{"formula": "TaNbO5", "sg": "Pmn21", "xc": "GGA-PBEsol", "mean Nb–neighbor distance (6 nearest neighbors) [Å]": 2.000}
{"formula": "HfOs", "sg": "Pm-3m", "xc": "r²SCAN", "DOS near E_F (about ±0.2 eV) [states/eV per atom]": 0.126}
{"formula": "NbAsP", "sg": "C2/m", "case": "oxygen substitutional on phosphorus (O_P), substituted fraction x = 1/12", "xc": "MACE-MPA-0 (machine-learned potential)", "substitution energy [eV]": -0.3}
{"formula": "fcc Cu", "case": "neutral nitrogen interstitial defect (N_i), periodic cell with 27 atoms", "xc": "GGA-PBEsol", "maximum atomic displacement in the host lattice [Å]": 0.110}